SrPd3O4 (space group Pm-3n, #223) was studied in r2SCAN+rVV10, where its enthalpy of formation equals -1.4 eV atom⁻¹. Within DFT-r2SCAN, YCo (space group R-3m, #166) is found to have an enthalpy of formation of -0.1 eV atom⁻¹.